First-principles data

## indium gallium oxide (amorphous, 3 In per 1 Ga), In atom (with a share of the trapped electrons; neighbours O at 2.14, 2.19, 2.22 and 2.32 Å; nearest metal In at 2.96 Å; 2.68 Å from the defect) at interstitial H (charge -1; as a hydroxyl; nearest metals Ga at 2.4 Å, In at 2.6 Å, In at 2.7 Å, In at 2.8 Å and In at 2.9 Å)
r2SCAN meta-GGA results
remark: not checked against measurements; a learned potential made the glass; metals trap two of the electrons, and in HSE06 such forms are almost never as stable as charge +1; includes a lasting rearrangement of the glass; without the cell's charged background, about 0.2 eV higher per unit of positive charge; with the core hole its sign may differ
In 1s XPS binding energy shift (initial-state approximation) referenced to the mean of all In sites in the defect-free film: 0.30 eV
ΔEB(In 1s, initial state) with respect to the same site in the defect-free cell: 0.69 eV

## InGaZnO4 with an amorphous structure, In atom (bonded to 5 O; 2.64 Å from the defect) at an O vacancy holding two H (charge 0; as one H on metal and a hydroxyl; the missing O was bonded to 3 In; nearest metals In at 2.0 Å, In at 2.2 Å, In at 2.3 Å, Zn at 3.0 Å and In at 3.2 Å)
r2SCAN meta-GGA results
remark: not checked against measurements; a learned potential made the glass; includes a lasting rearrangement of the glass; with the core hole its sign may differ
In 1s XPS binding energy shift (initial-state approximation) referenced to the mean of all In sites in the defect-free film: 0.12 eV
ΔEB(In 1s, initial state) with respect to the same site in the defect-free cell: 0.29 eV

## amorphous In-Zn oxide (In:Zn = 5:1), In atom (bonded to 5 O; to 6 O without the defect; 2.27 Å from the defect) at an O vacancy (charge +2; the missing O was bonded to 3 In; nearest metals In at 2.3 Å, In at 2.5 Å, In at 3.0 Å, In at 3.6 Å and In at 3.7 Å)
r2SCAN meta-GGA results
remark: not checked against measurements; a learned potential made the glass; includes a lasting rearrangement of the glass; without the cell's charged background, about 0.2 eV higher per unit of positive charge; with the core hole its sign may differ
In 1s XPS binding energy shift (initial-state approximation) referenced to the mean of all In sites in the defect-free film: 0.02 eV
ΔEB(In 1s, initial state) with respect to the same site in the defect-free cell: 0.40 eV

## amorphous In-Zn oxide (In:Zn = 2:1), In atom (bonded to 5 O; 3.28 Å from the defect) at interstitial H (charge +1; as a hydroxyl; nearest metals Zn at 2.3 Å, Zn at 2.4 Å, In at 2.7 Å, Zn at 2.9 Å and In at 2.9 Å)
r2SCAN meta-GGA results
remark: not checked against measurements; a learned potential made the glass; without the cell's charged background, about 0.2 eV higher per unit of positive charge; with the core hole its sign may differ
In 1s XPS binding energy shift (initial-state approximation) referenced to the mean of all In sites in the defect-free film: -0.50 eV
ΔEB(In 1s, initial state) with respect to the same site in the defect-free cell: 0.07 eV

## amorphous In-Ga-Zn oxide (In:Ga:Zn = 4:1:1), In atom (with a share of the trapped electrons; neighbours O at 2.10, 2.17, 2.24 and 2.29 Å; nearest metal In at 2.92 Å; 1.67 Å from the defect) at an O vacancy with one H 4.1 Å away (charge -1; as H on metal; the missing O was bonded to 3 In and 1 Ga; the metals nearest to the vacant site are In at 1.6 Å, In at 1.7 Å, In at 2.5 Å, In at 3.3 Å and In at 3.4 Å)
r2SCAN meta-GGA results
remark: not checked against measurements; a learned potential made the glass; it may ionize in a larger cell; metals trap two of the electrons, and in HSE06 such forms are almost never as stable as charge +1; without the cell's charged background, about 0.2 eV higher per unit of positive charge; with the core hole its sign may differ
In 1s XPS binding energy shift (initial-state approximation) referenced to the mean of all In sites in the defect-free film: 0.08 eV
ΔEB(In 1s, initial state) with respect to the same site in the defect-free cell: 0.31 eV

## indium gallium oxide (amorphous, 2 In per 1 Ga), In atom (bonded to 6 O; 3.52 Å from the defect) at an O vacancy holding two H (charge 0; as two H on metals; the missing O was bonded to 2 In and 2 Ga; nearest metals Ga at 2.0 Å, Ga at 2.0 Å, In at 2.6 Å, In at 2.6 Å and Ga at 3.5 Å)
r2SCAN meta-GGA results
remark: not checked against measurements; a learned potential made the glass; with the core hole its sign may differ
In 1s XPS binding energy shift (initial-state approximation) referenced to the mean of all In sites in the defect-free film: -0.10 eV
ΔEB(In 1s, initial state) with respect to the same site in the defect-free cell: -0.14 eV